DFT results

Task: estimate the DFT (r2SCAN) result for a (21-30) slab of Hf6FeGa2 (P-62m, #189).
Answer: surface energy 1.93 J/m²

Q: What does r2SCAN+rVV10 give for a (103) slab of Nd2MgZnAs2O2 (P-4m2, #115) (remark: may be polar)?
A: The surface energy is 1.14 J/m².

Task: estimate the DFT (r2SCAN) result for the (331) surface of LiCaSb (F-43m).
Answer: surface energy 0.55 J/m²

Q: What does r2SCAN+rVV10 give for the (110) surface of RbH3P2O6 (P-1)?
A: The surface energy is 0.42 J/m².